Calculated properties

Within PBEsol+D3(BJ), SrMgSi (F-43m) (remark: doubtful: it includes the strain energy of another functional's geometry) is found to have an energy of mixing from Mg2Si and Sr2Si in the Fm-3m structure of -39.67 meV/atom.
Within HSE, SrMg3Si2 (Pn-3m) (remark: doubtful: it includes the strain energy of another functional's geometry) is found to have an energy of mixing from Mg2Si and Sr2Si in the Fm-3m structure of 187.8 meV/atom.